[DFT (LDA)] rutile TiO2 with 2 Al for Ti and 1 O vacancy in 8 formula units, lowest arrangement found, (101) film at -1% biaxial strain, space group P1, the ideal rutile cell's axes (remark: the same calculation in r2SCAN+rVV10 missed its lab check; r2SCAN+rVV10 missed a lab check of how strain shifts anatase's soft mode; undoped rutile TiO2 comes out much too soft): soft-mode frequency ω_s in the a direction = 119 cm⁻¹, soft-mode wavenumber along b = 119 cm⁻¹, soft phonon frequency for polarization along c = 155 cm⁻¹, relative contribution of the soft mode to the lattice dielectric constant along a = 0.10, soft-mode dielectric strength normalised to the sum over all polar phonons (E ∥ b) = 0.11, Δε_soft/ε_ion along c = 0.53
[r2SCAN-D4//ωB97X-D3(BJ)] the gas-phase dissociation GeH2Et2 → GeH2Et + C2H5 (remark: not checked against measurements): BDE at 0 K = 2.90 eV
[DFT-r2SCAN] N_O in amorphous In-Ga-Zn-O (In:Ga:Zn = 1:2:1), O site coordinated by one Zn (1.99 Å), two In (2.16, 2.23 Å) and one Ga (2.18 Å) in the pristine host, Fermi level at CBM, relative to ½N2 and ½O2 (remark: a learned potential made the glass; not checked against measurements, and a related check on crystals missed; one site in one model): E_f (q = -1) = 4.19 eV
[r2SCAN+rVV10] AlN (wurtzite), La content 33.3% of cation sites, film orientation (0001), -1% biaxial strain, Al32La16N48 simulation cell, one quasi-random structure: mean q_B(Al) = 2.47 e, mean q_B(La) = 1.79 e, mean q_B(N) = -2.24 e
[r2SCAN+rVV10] freestanding HfO2 membrane with (110) faces and 4 cation layers, derived from the tetragonal P42/nmc polymorph, both surfaces with 2 × (2 F in place of one O) per 26 Å² cell each, indexed to a 3.6 Å × 3.6 Å × 5.2 Å cell (remark: not checked against measurements; the film left that phase as it relaxed, and what it became depends on the search): mean interplanar spacing of cation planes 1 and 2 over both film surfaces, indexed from each surface inwards = 2.821 Å, mean interplanar spacing of cation planes 2 and 3 over both film surfaces, indexed from each surface inwards = 2.317 Å
[DFT-r2SCAN] Na atom dissolved interstitially in amorphous InGaZnO4, charge: +1, configurational average over supercells (remark: not checked against measurements; a learned potential made the glass): energy barrier to migrate 10 Å from the most stable site = 2.02 eV
[RPA@PBEsol//r2SCAN+rVV10] atomic Cl adsorbed on W(110), with half a layer of O in threefold hollows (2×1), coverage 0.88 per nm² (remark: not checked against measurements): energy of adsorption, negative when adsorption is favorable = -3.40 eV
[DD-PBE0] F_O in amorphous In-Ga-Zn-O (In:Ga:Zn = 2:1:3) (remark: a learned potential made the glass; not checked against measurements): O vacancy filling energy standard deviation across sites (½F2 as the source, initial charge 0, final charge +1, Fermi energy at the CBM) = 0.48 eV